| compound | case | theory | remark | fraction of the band's vibrational character from the assigned motion [%] |
|---|---|---|---|---|
| α-cristobalite SiO2(101) slab bearing 4.9 single silanols (≡Si-OH) per square nanometer of surface | band of the bend of OH bonded to Hf and Si (one mode per cell) at the reacting site after the step Hf-O-H* + Ti(OMe)4 → Hf-O-Ti(OMe)3* + MeOH (earlier: HfCl4 binds at O-H and loses Cl as HCl, then H2O replaces the grafted group's Cl with OH, releasing HCl (three times)), 1.6 nm² surface cell | r²SCAN+rVV10 | the product may have lower forms | 65 |
| β-Si3N4(0001) surface terminated with 6.0 NH2 and 6.0 NH per nm² | band of the bend of NH bonded to Hf and Si (mixed with the motion of the slab's own bonds; one mode per cell) at the reacting site before the step N-Hf(NH2)(NMe2)2* + NH3 → N-Hf(NH2)2(NMe2)* + HNMe2 (earlier: Hf(NMe2)4 binds at N-H and loses NMe2 as HNMe2, then NH3 replaces the grafted group's NMe2 with NH2, releasing HNMe2), 1.5 nm² surface cell | r²SCAN+rVV10 | - | 42 |
| hydroxylated α-Al2O3(0001) with a bridging OH density of 15.3 nm⁻² | band of the bend of OH bonded to two Al and Ru (mixed with the bend of OH bonded to two Al; the highest in wavenumber of 3 such; one mode per cell) at the reacting site after the step O-H* + RuCp2 → O-Ru(C5H5)* + CpH, 1.4 nm² surface cell | r²SCAN+rVV10 | the product may have lower forms | 55 |